Calculated properties

DFT (PBEsol) predicts that polar Pca2₁ HfO$_{2}$ with cation-site fractions of 3.12% Ca and 6.25% Ta (stress-free, one quasi-random Hf29Ta2CaO64 cell, single domain, axis 1 the long one and 3 along the polarization as counted from fluorite) (remark: not checked against measurements) has a piezoelectric strain coefficient d$_{33}$ of -1.9 pm/V, a piezoelectric strain coefficient d$_{31}$ of -2.9 pm/V, a piezoelectric strain coefficient d$_{32}$ of -1.8 pm/V, a piezoelectric strain coefficient d$_{15}$ of -2.4 pm/V, a piezoelectric strain coefficient d$_{24}$ of 7.9 pm/V and a d$_{33,f}$ with in-plane substrate clamping, along c of -3.43 pm/V.
harmonic transition-state theory on r²SCAN+rVV10//rev-vdW-DF2 predicts that the reaction Mo(CH3C(CH2)(CH3)N)((CH3)3CN)(N(CH3)2)2* → Mo((CH3)3CN)(N(CH3)2)2* + CH3C(CH2)(CH3)N* on Mo/N-terminated β-Mo2N(001) (remark: the same calculation in rev-vdW-DF2 missed its lab check on barriers) has a lg(k$_{fwd}$/s⁻¹) at 200 °C of -0.6, a lg(k$_{fwd}$/s⁻¹) at 300 °C of 1.7, a lg(k$_{fwd}$/s⁻¹) at 400 °C of 3.4 and a base-10 logarithm of the per-site reverse rate constant in s⁻¹ at 300 °C and unit coverages of 0.7.
r²SCAN+rVV10 gives CO adsorbed on the clean Nb(110) surface (coverage 0.81 per nm², intact) a net Bader charge of the adsorbate of -1.57 e and a ΔΦ$_{ads}$ of 0.01 eV.
B3LYP-D4/C-PCM gives the third intermediate in the aqueous cleavage of the Si-O bond of SiF3-OSn(OH)3 (a cluster model of a silicate of Sn) by F⁻ (3 further explicit waters, etchant at 1 mol/L, associative path; at this point: adduct) a Si–O_LG distance (LG: leaving group) of 1.817 Å.
ωB97X-D3(BJ) gives gaseous Al(CH3C(O)O)F2 a μ of 4.82 D.
rev-vdW-DF2 predicts that the band of the antisymmetric C-H stretch of CH3 bonded to three Ru (2 modes per cell) at the reacting site after the step SiMe3* → SiMe2* + Me* (earlier: SiMe3(NMe2) dissociates at its bond to NMe2) on bare ruthenium (0001) substrate (1.0 nm² cell) (remark: such values missed their lab check in r2SCAN+rVV10; the product may have lower forms) has an ω$_{harm}$ (intensity-weighted mean) of 2770 1/cm.
r²SCAN molecular dynamics gives the recoil ejection of AlF from the surface of (100)-oriented aluminum with 0.8 × 10¹⁴ fluorine atoms/cm² added to its bare surface (kick along the outward normal to the group AlF as a whole with ligands that it shared with its neighbours, which has 8 Al-Al and 1 F-Al bonds to the surface and whose Al lies 1.16 Å below the highest atom, 1.27 nm² cell at 0 K, one trajectory after a recoil of 3.124 eV) a local moment μ(AlF) (within atomic spheres, t = 15.23 fs) of 0.00 μ_B, a local moment μ(AlF) (within atomic spheres, t = 30.71 fs) of 0.00 μ_B, a local moment μ(AlF) (within atomic spheres, t = 48.32 fs) of 0.00 μ_B, a local moment μ(AlF) (within atomic spheres, t = 68.95 fs) of 0.00 μ_B, a local moment μ(AlF) (within atomic spheres, t = 90.76 fs) of 0.00 μ_B and a local moment μ(AlF) (within atomic spheres, t = 121.82 fs) of 0.00 μ_B.
DFT (PBEsol) predicts that an isolated Ir adatom on Ir(111) with 0.25 ML C (remark: the same calculation in r2SCAN+rVV10 missed its lab check on metal adatoms; the added element's arrangement is assumed) has an adsorption energy referenced to the isolated gas-phase atom (negative if bound) of -8.522 eV.
PBE0-D3(BJ)/SMD//B3LYP-D4 gives the wet-etch step in which aqueous H$_{2}$O$_{2}$ breaks the Hf-O bond of the HfO$_{2}$ cluster model Hf(OH)$_{3}$-OHf(OH)$_{3}$ while keeping its own O-O bond (3 further explicit waters, etchant at 1 mol/L, a path on which the metal first binds the new group) (remark: this method missed its lab check; includes the metal's uptake of water; the metal may hold too few waters; forms with a further bridge, which can be much lower, were left out) a ΔG(separated reactants → product complex) at 25 °C of -66.4 kJ mol⁻¹.
rev-vdW-DF2 predicts that the Sb_Ti defect 5.1 Å beneath the Si/Ti-terminated (0001) surface of Ti$_{5}$Si$_{3}$ has a height h of Sb above the top atoms of the bare surface of -5.11 Å, a distance of Sb from the ideal lattice position of 0.13 Å, a nearest-neighbor Sb–Si distance of 2.75 Å, a nearest-neighbor Sb–Ti distance of 3.00 Å, a Bader charge of the antimony atom of -0.55 e and a greatest distance moved by a host atom of 0.35 Å.
B2GP-PLYP-D3(BJ)//ωB97X-D3(BJ) predicts that the gas-phase dissociative ionization e⁻ + CoCp(C4H6) → Co(C4H6) + Cp⁺ + 2 e⁻ (ligand: butadiene) (remark: not checked against measurements; the double hybrid and the other functionals disagree; a ground state's spin is unsure) has a thermodynamic threshold energy at 0 K of 13.65 eV.
PBEsol on r²SCAN geometries gives an extra Ag atom in amorphous In2O3 (charge +1, mean over cells) (remark: not checked against measurements; a learned potential made the glass; a lower path may be missing) an activation barrier for moving 10 Å from the ground-state site of 1.56 eV.
LAK on r²SCAN geometries gives an O atom (bonded to 2 Ga and 1 Zn; 2.33 Å from the defect) at an O vacancy (charge +2; the missing O was bonded to 3 Ga; nearest metals Ga at 1.7 Å, Ga at 1.9 Å, Ga at 2.5 Å, Ga at 3.3 Å and Zn at 3.3 Å) in a-Ga-Zn-O (cation ratio Ga:Zn = 2:1) (remark: such values missed their lab check; a learned potential made the glass; includes a lasting rearrangement of the glass) a C_Q(¹⁷O) of -4.10 MHz.
transition-state theory with Eckart tunneling on ωB97M-V//ωB97X-D3(BJ) predicts that gas-phase CH$_{3}$CH$_{2}$I activation by Ir(CH$_{2}$CHCH$_{2}$)(CO)$_{3}$ through oxidative addition to yield Ir(CH$_{2}$CHCH$_{2}$)(C$_{2}$H$_{5}$)I(CO)$_{3}$ (remark: this method missed its lab check on rates; may be far slower at low pressure; backside and radical paths weren't searched) has a log10(k$_{∞}$/k$_{coll}$) at 100 °C of -29.9, a log10(k$_{∞}$/k$_{coll}$) at 200 °C of -24.7, a log10(k$_{∞}$/k$_{coll}$) at 300 °C of -21.4 and a log10(k$_{∞}$/k$_{coll}$) at 400 °C of -19.0.
PBEsol at r²SCAN's lattice gives N$_\text{O}$-Al$_\text{Hf}$ in polar orthorhombic HfO$_{2}$ in Pca2$_{1}$, #29 (charge +3, at a 3-fold site of O, C1 symmetry, local vibrational mode: the 2nd highest of 2, an asymmetric O-N-O stretch) (remark: its lab check passed, but had no case like this) a mode frequency (harmonic) of 949 1/cm.
DFT (PBEsol) gives polar Pca2₁ ZrO$_{2}$ with cation-site fractions of 6.25% Sr and 12.5% Ta (stress-free, one quasi-random Zr26Ta4Sr2O64 cell, single domain, axis 1 the long one and 3 along the polarization as counted from fluorite) (remark: not checked against measurements) a piezoelectric stress coefficient e$_{33}$ of -1.23 C/m², a piezoelectric stress coefficient e$_{31}$ of -1.90 C/m², a piezoelectric stress coefficient e$_{32}$ of -1.95 C/m², a piezoelectric stress coefficient e$_{15}$ of -0.15 C/m² and a piezoelectric stress coefficient e$_{24}$ of 1.01 C/m².
r2SCAN meta-GGA gives defect complex of an oxygen vacancy and an added nitrogen atom near the a-HfO$_{2}$/a-InGaZn$_{4}$O$_{7}$ heterointerface (0.2 Å into the amorphous HfO2 from interface 1) (remark: one site in one model; the defect moves or rebonds away from this site; a lower structure may be missing; the passivant doesn't stay bonded at the defect; a nearby site is lower; a lower state of another sort isn't counted; includes a wider rearrangement of the stack; not checked against measurements) a passivation reaction energy referenced to N$_{2}$ molecules, with the Fermi level at mid-gap of amorphous InGaZn$_{4}$O$_{7}$ (negative = exothermic) of 2.02 eV and a defect passivation energy using NH$_{3}$ precursor, 3/2 H$_{2}$ released, mid-gap Fermi level of amorphous InGaZn$_{4}$O$_{7}$ (negative = energy released) of 3.01 eV.
HSE06 on r²SCAN geometries gives an O atom (bonded to 1 In and 2 Ga at 1.84 to 2.24 Å) in amorphous In-Ga-Zn oxide (In:Ga:Zn = 1:4:1) (defect-free, quenched sample 8) (remark: such values missed their lab check; a learned potential made the glass) a C_Q(¹⁷O) of 4.30 MHz.
B3LYP-D4/C-PCM gives the second transition state for Y–O bond breaking in Y$_{2}$O$_{3}$ wet etching by aqueous F⁻ (cluster model Y(OH)$_{2}$(H$_{2}$O)-OY(OH)$_{2}$(H$_{2}$O)) (3 further explicit waters, etchant at 1 mol/L, a path on which the metal first binds the new group; at this point: Y-O breaks and H transfer) an Y–O_LG distance (LG: leaving group) of 2.703 Å and an imaginary frequency (absolute value) of 738 1/cm.
a mean-field microkinetic model on RPBE//rev-vdW-DF2 (worse than guessing on published processes) predicts that Ni deposition on the (111) face of Ni via thermal ALD half-cycles of Ni(acac)2 and NH$_{3}$ (doses: 10 Pa for 2 s then 100 Pa for 10 s, with 5 s purges, acac: acetylacetonate) (remark: this model missed its lab check; the model has no sink for the precursor's carbon, so any that stays limits growth; saturation is unsure, as dense layers rebuild the surface; no growth of Ni; that may be false, as this functional puts deposition too far uphill) has a net Ni GPC at 100 °C of 0.00 atoms/nm², a net Ni GPC at 200 °C of 0.00 atoms/nm², a net Ni GPC at 300 °C of 0.00 atoms/nm² and a net Ni GPC at 400 °C of 0.00 atoms/nm².
PBE0-D3(BJ) on r²SCAN+rVV10 geometries predicts that the reaction Ge-O + HCl → Ge-Cl + H-O of one molecule with one Ge-O bond in amorphous phase of GeO$_{2}$ (at the bond with the lowest transition state found) (remark: barely checked against measurements; a learned potential made the glass; probably about 0.2 eV too low, to judge by coupled cluster on molecules; a higher saddle may lie on the way) has an activation energy relative to the molecule's lowest-energy state next to the bond of 0.56 eV.
r2SCAN meta-GGA predicts that a Ga atom (bonded to 4 O; 3.12 Å from the defect) at interstitial H (charge +1; as a hydroxyl; nearest metals Zn at 2.3 Å, In at 2.6 Å, In at 2.6 Å, In at 2.6 Å and In at 3.0 Å) in amorphous indium gallium zinc oxide with an atomic ratio of In:Ga:Zn = 3:1:1 (remark: such values missed their lab check; a learned potential made the glass; the structure isn't a minimum in HSE06; includes a lasting rearrangement of the glass) has a NQCC C_Q for Ga-71 of -13.9 MHz and a η (EFG) of 0.81.
RPBE//rev-vdW-DF2 gives AlHI$_{2}$* → AlHI* + I* on Al/Cu-terminated η2-CuAl(001) (axes b < c < a) a forward activation barrier from the adsorbed reactant of 0.27 eV and a transition-state energy relative to the gas-phase reactant of -1.23 eV.
r2SCAN meta-GGA predicts that interstitial Br (Br$_\text{i}$) diffusion in Ru$_{2}$Al$_{3}$ in I4/mmm, #139 (at the highest saddle for diffusion in three dimensions, Br next to 4 Al and 2 Ru) has a net Bader charge of bromine of -0.97 e and a Bader atomic volume of bromine of 17.0 Å³.
ωB97M-V//r²SCAN+rVV10 gives the reaction Al(HCOO)* + F* + HCOOH(g) → Al(HCOO)2* + HF(g) at a top Al atom (originally bonded to 3 F and 3 O) on F-terminated α-Al$_{2}$O$_{3}$(0001) (10.2 F/nm²) (in a rebuilt form of the surface, 1.37 nm² cell) (remark: not checked against measurements; the surface has many rebuilt forms, and lower ones may exist) a ΔE$_{uptake}$ of the ligand of -0.34 eV.
LAK ΔSCF on r²SCAN geometries gives an In atom (with a share of the trapped electrons; neighbours O at 2.11, 2.17 and 2.18 Å; nearest metal In at 2.99 Å; 1.66 Å from the defect) at an O vacancy (charge 0; the missing O was bonded to 4 In; nearest metals In at 1.7 Å, In at 2.4 Å, In at 2.5 Å, In at 2.8 Å and Zn at 3.7 Å) in a-In-Zn-O (cation ratio In:Zn = 2:1) (remark: not checked against measurements; a learned potential made the glass; includes a lasting rearrangement of the glass) a ΔBE(In 3d) relative to the In mean in the defect-free film of -0.24 eV.
BEEF-vdW + harmonic transition-state theory on rescaled rev-vdW-DF2 geometries and vibrations predicts that sulfur in-diffusion at the stepped Rh(211) surface (1.4 S atoms/nm², from its most stable site on the surface to that up to 2.15 Å deep) (remark: not checked against measurements; rough, as the saddle is mainly a motion of other atoms; the saddle leads to a state with a displaced host atom) has a log₁₀(k/s⁻¹) at 200 °C of -15.5, a log₁₀(k/s⁻¹) at 300 °C of -10.6 and a log₁₀(k/s⁻¹) at 400 °C of -7.2.
HSE06 on r²SCAN geometries gives crystalline silicon (Fd-3m) doped to 1.5×10²¹ cm⁻³ with substitutional manganese (3.12 atomic percent) (periodic array of neutral dopants, at the undoped r2SCAN lattice, no spin-orbit coupling) (remark: not checked against measurements; its carriers are neither clearly free nor bound) a CBM energy of the doped crystal relative to the pristine CBM, after alignment at the host cores of 0.112 eV, a conduction-band-edge spectral weight after doping of 87 % and a CBM weight on Mn of 11 %.
rev-vdW-DF2 predicts that CH$_{3}$* → CH$_{2}$* + H* over Al/Ir-terminated IrAl(110) already carrying 7.8 CH$_{3}$/nm² (1.02 nm² cell) (remark: this method missed its lab check on clean surfaces' barriers) has a forward activation barrier from the adsorbed reactant of 0.67 eV, a reverse barrier height, E$_{b}$,rev, from products at infinite separation on the surface of 0.94 eV and a transition-state energy relative to that on the clean surface, both referenced to the gas phase of 1.27 eV.
ωB97M-V//ωB97X-D3(BJ) (ωB97X-V for some structures) gives the gas-phase protolysis WCl6 + CH3SH → W(CH3S)Cl5 + HCl an Eckart tunnelling correction κ for the highest-energy TS at 100 °C of 1.2, an Eckart tunnelling correction κ for the highest-energy TS at 200 °C of 1.1, an Eckart tunnelling correction κ for the highest-energy TS at 300 °C of 1.1 and an Eckart tunnelling correction κ for the highest-energy TS at 400 °C of 1.1.
CCSD(T)//ωB97X-D3(BJ) predicts that the gas-phase formation of SiI$_{2}$(NH$_{2}$)$_{2}$ and H$_{2}$ from SiHI$_{2}$NH$_{2}$ and NH$_{3}$ by protonolysis (remark: the same calculation in ωB97M-V missed its lab check on activation energies; its basis overbinds saddles with such heavy atoms, so the barrier is probably too low) has a ΔH‡ (298 K, singlet path, vs. separated reactants) of 130.5 kJ mol⁻¹.
transition-state theory with Eckart tunneling on r²SCAN-D4//ωB97X-D3(BJ) predicts that the gas-phase oxidative addition RuCl2(CO)2 + N2H4 → Ru(NH2)2Cl2(CO)2 (remark: the same calculation in ωB97M-V missed its lab check on rates; spin-contaminated; may be far slower at low pressure; the pair may be trapped as a complex) has a log10 rate constant (cm3 molecule-1 s-1, 100 °C, high-P limit) of -15.3, a log10 rate constant (cm3 molecule-1 s-1, 200 °C, high-P limit) of -15.1, a log10 rate constant (cm3 molecule-1 s-1, 300 °C, high-P limit) of -15.0 and a log10 rate constant (cm3 molecule-1 s-1, 400 °C, high-P limit) of -14.8.